Calculations on one gallium atom on an unsupported, defect-free hexagonal bilayer of SiO₂ with HSE06+rVV10 on r2SCAN+rVV10 geometries (remark: the same calculation in r2SCAN+rVV10 missed its lab check) yield an Eb at the lowest-energy site, relative to the free atom (positive = bound) of 0.18 eV and a transition-state energy relative to the isolated atom, for passage through the sheet of 0.62 eV.
Calculations on surface decomposition of PCH₃* to CH₃* + P* on the Al termination of θ-CuAl₂(001) with RPBE//rev-vdW-DF2 yield a forward activation barrier from the adsorbed reactant of 1.26 eV.
With rev-vdW-DF2, we obtain for Ta(CO)₄* → Ta(CO)₃* + CO* on Al-terminated Al₃Ta(110) a Ta-C bond length in the transition state (breaking bond) of 2.32 Å, a magnitude of the imaginary frequency at the transition state in the rigid-slab approximation of 131 cm-1, a net adsorbate charge at the transition state from Bader analysis of -1.11 e and a zero-point energy contribution to the forward activation barrier of 0.00 eV.
Calculations on a C atom (bonded to 2 H, C and S) of intact adsorbed EtSH on am-InGaZnO₄ with a surface OH concentration of 6.9 per nm² (coverage 0.86 × 10¹⁴ cm⁻²) with r2SCAN ΔSCF on r2SCAN+rVV10 geometries (remark: its lab check passed, but had no case like this; one small patch, and a learned potential made the glass; the surface is metastable, as it has a lower form) yield a BE(C 1s) relative to E_vac of the surface prior to adsorption (single-line experimental calibration) of 290.79 eV.
With r2SCAN meta-GGA, we obtain for diffusion of the Si self-interstitial along the coincidence interface of Si-terminated CoSi2(111) with β-Si3N4(0001) (lattices matched 4:1 by surface cells, in-plane rotation 0°, Si₃N₄ lattice strained to fit by -1.2% and -1.2%) (remark: this method missed its lab check; an idealized interface; the defect's lowest form includes an antisite, and might come apart) a segregation energy of the defect from the CoSi₂ lattice interior (negative = trapped at the boundary) of -0.67 eV.
With r2SCAN meta-GGA, we obtain for an O atom (bonded to 1 In and 2 Ga; to 1 In and 3 Ga without the defect; 3.64 Å from the defect) at interstitial H (charge -1; as a hydroxyl; nearest metals In at 2.4 Å, In at 2.5 Å, In at 2.6 Å, Ga at 2.8 Å and In at 3.1 Å) in a-InGaO (In:Ga = 2:1) (remark: not checked against measurements; a learned potential made the glass; the structure isn't a minimum in HSE06; it may ionize in a larger cell; metals trap two of the electrons, and in HSE06 such forms are almost never as stable as charge +1; without the cell's charged background, about 0.2 eV higher per unit of positive charge; with the core hole its sign may differ) an initial-state chemical shift of the O 1s binding energy from its mean in the defect-free film of -0.37 eV and an initial-state chemical shift of the O 1s XPS binding energy from the same atom's defect-free value of -0.23 eV.
With r2SCAN meta-GGA, we obtain for an O atom (neighbours Zn at 1.90 Å (which has 4 O), In at 2.05 Å (5 O), In at 2.08 Å (6 O)) in amorphous InGaZnO_x (In/Ga/Zn molar ratio 3/1/2) (quenched structure 7, no defects) (remark: not checked against measurements; a learned potential made the glass) an initial-state chemical shift of the O 1s binding energy from its mean in the defect-free film of -0.20 eV.
Calculations on LuSi (space group Cmcm) with RPBE + Boltzmann transport (remark: the same calculation in r2SCAN missed its lab check) yield an a-axis phonon-limited resistivity at 373 K of 70.9 uOhm cm, a b-axis phonon-limited resistivity at 373 K of 43.3 uOhm cm, a ρph along the c axis at 373 K of 12.9 uOhm cm and a ρph,avg at 373 K (average over directions) of 26.2 uOhm cm.
Calculations on CH3NH adsorbed on Si-terminated NiSi2(111) with RPBE//rev-vdW-DF2 (remark: the same calculation in rev-vdW-DF2 missed its lab check) yield a formation energy (gas-phase references: CH₄, NH₃, H₂) of 0.69 eV.
Calculations on a surface Mg atom (bonded to 5 O, and to W of the adsorbate; level with the adsorbate-free surface's top heavy atom) beside intact adsorbed W(CO)6 on clean MgO(100) slab (coverage 0.71 × 10¹⁴ cm⁻²) with r2SCAN ΔSCF on r2SCAN+rVV10 geometries (remark: its lab check passed, but had no case like this; its calibration, in a metal, may not carry over) yield a BE(Mg 2p3/2) relative to E_vac of the surface prior to adsorption (single-line experimental calibration) of 53.77 eV.
With transition-state theory on rev-vdW-DF2//r2SCAN+rVV10, we obtain for the reaction Mo(CO)6 → Mo(CO)5* + CO* at a full inhibitor layer of butanal (bound by butanal → C4H7O* + ½ H2; 5.9 per nm²) on bare Mo(110) surface (surface cell area 1.54 nm², p = 10 Pa) (remark: not checked against measurements; from a constrained structure, not a true saddle; with estimated vibrations) a decadic logarithm of the rate coefficient in s⁻¹ for reaction out of the adsorbed state at 250 °C of -38.3.
Calculations on Hf₀.₅Zr₀.₅O₂ in the tetragonal P42/nmc phase with 12.5% lutetium and 12.5% niobium substitution on the cation sublattice (zero pressure, one Hf₁₂Zr₁₂Lu₄Nb₄O₆₄ SQS) with r2SCAN+rVV10 (remark: not checked against measurements) yield a direction-averaged optical permittivity of 4.97.
With HSE06 on r2SCAN+rVV10 geometries, we obtain for wurtzite GaN with Ca on 25% of the cation sites and Zr on 25% of the cation sites (stress-free, one quasi-random Ga24Ca12Zr12N48 cell) (remark: this method missed its lab check) a calculated energy band gap (counting any defect levels) of 2.54 eV.
With r2SCAN-D4//ωB97X-D3(BJ), we obtain for the process e⁻ + Ir(PF₃)₄ → Ir(PF₃)₃⁻ + PF₃ (DEA, gas phase) (remark: not checked against measurements) a thermodynamic threshold energy at 0 K of -1.33 eV.
With ωB97M-V//ωB97X-D3(BJ), we obtain for gaseous NiOI (name: iodooxonickel) (remark: not checked against measurements; includes a large, rough spin-orbit shift; spin-contaminated) a vertical ionisation energy (VIE) of 9.56 eV.
With ωB97M-V/SMD//B3LYP-D4 with no outer waters, we obtain for the aqueous conversion of [TaO(OH)4(H2O)]⁻ (distorted octahedral, singlet) to [TaO(OH)4]⁻ (trigonal bipyramidal, singlet) (balanced by liquid water) (remark: not checked against measurements) a standard Gibbs energy difference (products − reactants) at 25 °C of -0.4 kJ/mol.